We ran DD-r²SCANH on La substituting for Ba in Ba2SrHf2O7 (I4/mmm) (1 in 4) and found that its calculated energy gap between occupied and unoccupied states is 0.000 eV. We ran DFT (PBEsol) on a neutral Sb-on-Ga antisite in GaAl5As3Sb3 (Pm) (48-atom cell) and found that its calculated energy gap between occupied and unoccupied states is 0.073 eV. When a neutral native F interstitial in rhombohedral NiRhF6 (R-3) (32-atom supercell) is calculated with HISS, the calculated energy gap between occupied and unoccupied states is 2.985 eV, the total magnetization of the cell is 11 Bohr magnetons and the largest local spin magnetic moment μ_spin is 1.808 Bohr magnetons. We ran DFT-LDA on a Ga atom occupying a Sn lattice site in trigonal Sn2As2Se5 (P-3m1) (1 out of 8) and found that its calculated energy gap between occupied and unoccupied states is 0.000 eV. When an As atom occupying a Se lattice site (site 1 of 2) in orthorhombic Hg4SSe3 (Pmn21) (1 out of 12) is calculated with hybrid DFT (HSE06), the calculated energy gap between occupied and unoccupied states is 0.000 eV. We ran HSE06+D3(BJ) on a neutral Cl vacancy (site 2 of 3) in TiN3Cl3 (P-1) (28-atom cell) and found that its calculated energy gap between occupied and unoccupied states is 1.781 eV, its total magnetization of the cell is 1 Bohr magnetons and its largest local spin magnetic moment μ_spin is 0.682 Bohr magnetons. When a Ti atom occupying a Bi lattice site in rhombohedral GeBi2Te4 (R-3m) (1 out of 8) is calculated with hybrid DFT (HSE06), the calculated energy gap between occupied and unoccupied states is 1.017 eV, the total magnetization of the cell is 1 Bohr magnetons and the largest local spin magnetic moment μ_spin is 0.937 Bohr magnetons. We ran optB88-vdW on a Zr atom occupying a Ti lattice site in trigonal TiSn3S2Se6 (P3m1) (1 out of 4) and found that its calculated energy gap between occupied and unoccupied states is 0.041 eV. When triclinic In3Ga3AlSb7 (P1) is calculated with MS-PBEl, the calculated energy gap between occupied and unoccupied states is 0.046 eV. We ran DFT (PBEsol) on a Pt atom occupying a Ga lattice site in SC16 GaAs (1 out of 32) and found that its calculated energy gap between occupied and unoccupied states is 0.000 eV. We ran DFT-LDA on a neutral native S interstitial in orthorhombic W2VReS8 (Pmm2) (24-atom supercell) (remark: doubtful: the cells may differ in a second way, such as a distortion that only some of them made, so their differences needn't come from the stated change) and found that its calculated energy gap between occupied and unoccupied states is 0.027 eV. We ran DFT (r2SCAN) on a neutral missing Al atom (site 2 of 2) in trigonal Ga4Al2NP5 (P3m1) (36-atom supercell) and found that its calculated energy gap between occupied and unoccupied states is 0.000 eV. We ran mBEEF on neutral Li in an interstitial position in monoclinic SnGe15 (Cm) (48-atom supercell) and found that its calculated energy gap between occupied and unoccupied states is 0.000 eV. When orthorhombic CdHg6SeTe6 (Imm2) is calculated with HSEsol, the calculated energy gap between occupied and unoccupied states is 0.000 eV. When Ge substituting for Zn in ZnWO4 (P2/c) (1 in 4) is calculated with hybrid DFT (HSE06), the calculated energy gap between occupied and unoccupied states is 2.138 eV. We ran TM on a H atom occupying an O lattice site (site 3 of 4) in monoclinic BaTeO4 (P21/c) (1 out of 32) and found that its calculated energy gap between occupied and unoccupied states is 0.760 eV. When an Ag atom occupying a Hg lattice site in tetragonal CdHg2Te3 (I-4m2) (1 out of 10) is calculated with DFT (PBEsol), the calculated energy gap between occupied and unoccupied states is 0.000 eV. When trigonal LuPdAs (P31m) is calculated with hybrid DFT (HSE06), the calculated energy gap between occupied and unoccupied states is 0.054 eV. When a neutral Hg-on-Zn antisite (site 2 of 3) in rhombohedral CdHg3Zn3Te7 (R3m) (42-atom supercell) is calculated with DFT (PBEsol), the calculated energy gap between occupied and unoccupied states is 0.000 eV. We ran DFT (PBEsol) on a Na atom occupying a vanadium lattice site in palmierite-type Sr3V2O8 (1 out of 4) (remark: doubtful: the cell's symmetry or starting geometry may have kept it from a lower structure) and found that its calculated energy gap between occupied and unoccupied states is 0.000 eV. We ran hybrid DFT (HSE06) on a Hg atom occupying an Ag lattice site (site 1 of 2) in tetragonal Ag2CuAsS4 (I-4) (1 out of 8) and found that its calculated energy gap between occupied and unoccupied states is 0.000 eV. When a neutral Al vacancy in LiAlSi (F-43m) (48-atom cell) is calculated with DFT (PBEsol), the calculated energy gap between occupied and unoccupied states is 0.000 eV. When a neutral Sb vacancy in Sc6WSb2 (P31m) (27-atom cell) is calculated with DFT (r2SCAN), the calculated energy gap between occupied and unoccupied states is 0.000 eV. We ran r²SCAN+D3(BJ)-ATM on neutral Li in an interstitial position in tetragonal PdO (32-atom supercell) and found that its calculated energy gap between occupied and unoccupied states is 0.000 eV. When Pb substituting for Al (next to 2 N) in Ga3Al2N2As3 (Cm) (1 in 8) is calculated with PBEsol+D3(BJ), the calculated energy gap between occupied and unoccupied states is 0.000 eV. When a neutral Ca vacancy in Ca2Mg2CuP3 (P63/mmc) (48-atom cell) is calculated with RS-DDH (remark: doubtful: the k-mesh, or the interpolation on it, may be too coarse), the calculated energy gap between occupied and unoccupied states is 0.000 eV, the total magnetization of the cell is 0.000 Bohr magnetons and the largest local spin magnetic moment μ_spin is 0.000 Bohr magnetons. When a Zn atom occupying a Si lattice site in scheelite-type ZrSiO4 (1 out of 8) is calculated with hybrid DFT (HSE06) (remark: doubtful: the run may have ended in a false, metastable or unconverged electronic or spin state), the calculated energy gap between occupied and unoccupied states is 0.000 eV. When Pb substituting for Al in 2H-CuAlO2 (P63/mmc) (12.5% Pb) is calculated with DFT (PBEsol), the calculated energy gap between occupied and unoccupied states is 0.000 eV. When an Ag atom occupying a Ru lattice site in B20 RuGe (P213) (1 out of 16) is calculated with r²SCAN+rVV10, the calculated energy gap between occupied and unoccupied states is 0.000 eV. We ran hybrid DFT (HSE06) on an Ir atom occupying a vanadium lattice site in rhombohedral Ba3V2O8 (R-3m) (1 out of 8) and found that its calculated energy gap between occupied and unoccupied states is 2.959 eV. We ran hybrid DFT (HSE06) on K2Hg2AsSb (P3m1) and found that its calculated energy gap between occupied and unoccupied states is 0.048 eV. We ran r²SCANh on kesterite-type MgCu2SnSe4 and found that its calculated energy gap between occupied and unoccupied states is 0.949 eV.